Calculated properties

Q: What does r²SCAN with HSE06 band edges give for a Mg atom occupying an In lattice site (MgIn) in ordered CuInSe1.5S0.5 (space group C2) (growth conditions giving the lowest defect formation energy)?
A: The formation energy for EF in the middle of the band gap is 0.52 eV.

Task: estimate the DFT-r2SCAN result for electron self-trapping in BaZnF4 (space group Cmc2_1).
Answer: EST 0.46 eV, energy level below the conduction band minimum 2.93 eV, lattice distortion energy 2.47 eV and hopping barrier 0.45 eV

Q: What does DFT-r2SCAN give for a TiCo2B4(011) slab (space group Immm) (outermost layer Ti, subsurface Co)?
A: The electron work function is 3.54 eV.

Task: estimate the r²SCAN with HSE06 band edges result for a Cu atom occupying a Zn lattice site (CuZn) in ZnSe (growth conditions giving the lowest defect formation energy) (remark: further charges may be stable).
Answer: formation energy at the VBM for charge state 0 0.25 eV and formation energy at the VBM for charge state -1 1.37 eV

Q: What does DFT-r2SCAN give for a TiSn3O8(011) slab (space group Immm) (outermost layer 2 O, subsurface TiSn, from the bulk band edges)?
A: The ionization energy is 7.99 eV.

Q: What does HSE06 on a learned potential's paths give for Ba migration by the vacancy mechanism in Ba2Bi2O5 (space group P21/c) (charge: 2, path: the easiest)?
A: The migration barrier Em is 1.02 eV.

Task: estimate the DFT-HSE06 result for an ordered CuGa0.75Al0.25Se2(112) slab (space group P1) (outermost layer Cu2GaAlSe4, subsurface Cu2Ga2Se4, from the bulk band edges).
Answer: ionization energy 5.74 eV

Q: What does DFT-r2SCAN give for the (11-20) surface of ZnAlPSe (space group R3m) (ending in ZnAlPSe over ZnAlPSe, from the bulk band edges)?
A: The E_vac − E_CBM is 3.46 eV.